Calculated properties

band alignment in G0W0 (on r2SCAN's bands) predicts that the (110) surface of cubic LaAlO3 (Pm-3m) (remark: about 1.5 eV less on a face of like energy; the crystal distorts in a learned potential) has a G₀W₀ ionization energy (IE) of the lowest-energy facet of 7.87 eV and an EA (G0W0, most stable surface) of 2.52 eV.
band alignment in G0W0 (on r2SCAN's bands) gives Cl1 Tl1(211) surface (Pm-3m) (remark: about 0.9 eV less on a face of like energy; the crystal distorts in a learned potential) a G₀W₀ ionization energy (IE) of the lowest-energy facet of 6.94 eV and an EA (G0W0, most stable surface) of 3.29 eV.
band alignment in G0W0 (on r2SCAN's bands) gives Li2 O6 Rb1 Sc3(0001) surface (P6_3/mmc) a G₀W₀ ionization energy (IE) of the lowest-energy facet of 2.41 eV and an electron affinity from one-shot GW of -3.81 eV.
band alignment in G0W0 (on r2SCAN's bands) predicts that the (001) surface of CaAlGeN3 (P21) has a G₀W₀ ionization energy (IE) of the lowest-energy facet of 5.55 eV and an EA (G0W0, most stable surface) of 0.49 eV.
band alignment in G0W0 (on r2SCAN's bands) gives palmierite-type Ba3Nb2O8(10-11) surface (remark: about 1.4 eV more on a face of like energy) a G₀W₀ ionization energy (IE) of the lowest-energy facet of 6.27 eV and an EA (G0W0, most stable surface) of -0.49 eV.
band alignment in G0W0 (on r2SCAN's bands) gives H6 N2 Na2 Te1(001) surface (C2/m) a G₀W₀ ionization energy (IE) of the lowest-energy facet of 4.65 eV and an electron affinity from one-shot GW of 0.66 eV.
band alignment in G0W0 (on r2SCAN's bands) predicts that Cs1 La1 Mg1 Te3(010) surface (Cmcm) has a G₀W₀ ionization energy (IE) of the lowest-energy facet of 4.44 eV and an electron affinity from one-shot GW of 1.35 eV.
band alignment in G0W0 (on r2SCAN's bands) gives Ca1 O4 Rb2 Sn1(001) surface (Pbcm) a G₀W₀ ionization energy (IE) of the lowest-energy facet of 2.84 eV and an electron affinity from one-shot GW of -2.21 eV.
band alignment in G0W0 (on r2SCAN's bands) gives H3 Li2 N1 Te1(001) surface (C2/m) a G₀W₀ ionization energy (IE) of the lowest-energy facet of 3.77 eV and an electron affinity from one-shot GW of -0.38 eV.
band alignment in G0W0 (on r2SCAN's bands) gives N4 Sr3 W1(110) surface (Pmn2_1) (remark: about 0.5 eV more on a face of like energy) a G₀W₀ ionization energy (IE) of the lowest-energy facet of 3.17 eV and an electron affinity from one-shot GW of -0.17 eV.
G0W0@r2SCAN, with the vacuum from r2SCAN predicts that B1 Mg2 O5 Sc1(201) surface (Pbam) has a G₀W₀ ionization energy (IE) of the lowest-energy facet of 7.94 eV and an EA (G0W0, most stable surface) of -0.17 eV.
band alignment in G0W0 (on r2SCAN's bands) predicts that S1 Se3 Si2(101) surface (I2_12_12_1) (remark: about 0.4 eV less on a face of like energy) has a G₀W₀ ionization energy (IE) of the lowest-energy facet of 7.43 eV and an electron affinity from one-shot GW of 4.56 eV.
band alignment in G0W0 (on r2SCAN's bands) gives Ba2 Mg1 Se3(001) surface (Pnma) (remark: from the mean of two faces 0.9 eV apart; about 0.6 eV less on a face of like energy) a G₀W₀ ionization energy (IE) of the lowest-energy facet of 6.00 eV and an electron affinity from one-shot GW of 2.36 eV.
band alignment in G0W0 (on r2SCAN's bands) gives Ca1 N2 Si1(110) surface (I-42d) (remark: about 0.6 eV less on a face of like energy) a G₀W₀ ionization energy (IE) of the lowest-energy facet of 5.90 eV and an EA (G0W0, most stable surface) of -0.34 eV.
band alignment in G0W0 (on r2SCAN's bands) gives S3 Si1 Sn1(001) surface (P1) a G₀W₀ ionization energy (IE) of the lowest-energy facet of 6.16 eV and an electron affinity from one-shot GW of 3.17 eV.
band alignment in G0W0 (on r2SCAN's bands) predicts that the (010) surface of Ba2MgO3 (C2/c) has a G₀W₀ ionization energy (IE) of the lowest-energy facet of 4.42 eV and an electron affinity from one-shot GW of -1.33 eV.
band alignment in G0W0 (on r2SCAN's bands) gives the (110) surface of NaLi2Ba3Lu2YO9 (C2221) (remark: about 1.3 eV less on a face of like energy) a G₀W₀ ionization energy (IE) of the lowest-energy facet of 4.54 eV and an electron affinity from one-shot GW of -0.54 eV.
band alignment in G0W0 (on r2SCAN's bands) gives N4 Ra1 Si2 Sr1(100) surface (P2_1/c) a G₀W₀ ionization energy (IE) of the lowest-energy facet of 2.09 eV and an electron affinity from one-shot GW of -2.11 eV.
band alignment in G0W0 (on r2SCAN's bands) predicts that Bi1 Cd1 O6 Sb1(0001) surface (P312) has a G₀W₀ ionization energy (IE) of the lowest-energy facet of 8.89 eV and an electron affinity from one-shot GW of 6.47 eV.
band alignment in G0W0 (on r2SCAN's bands) predicts that Al5 K1 N4 O2(001) surface (I-4m2) has a G₀W₀ ionization energy (IE) of the lowest-energy facet of 2.46 eV and an electron affinity from one-shot GW of -3.64 eV.
G0W0@r2SCAN, with the vacuum from r2SCAN gives the (01-12) surface of Cs3BS3 (R-3c) a G₀W₀ ionization energy (IE) of the lowest-energy facet of 5.18 eV and an electron affinity from one-shot GW of 1.04 eV.
band alignment in G0W0 (on r2SCAN's bands) predicts that Ge1 N3 Na1 Si1(001) surface (P2_1) has a G₀W₀ ionization energy (IE) of the lowest-energy facet of 6.04 eV and an EA (G0W0, most stable surface) of 0.49 eV.
band alignment in G0W0 (on r2SCAN's bands) predicts that GaGeH3CO3(0001) surface (R-3) has a G₀W₀ ionization energy (IE) of the lowest-energy facet of 7.90 eV and an EA (G0W0, most stable surface) of 1.10 eV.
band alignment in G0W0 (on r2SCAN's bands) gives the (110) surface of Li3Ba3YSc2O9 (C2221) a G₀W₀ ionization energy (IE) of the lowest-energy facet of 5.19 eV and an electron affinity from one-shot GW of 0.07 eV.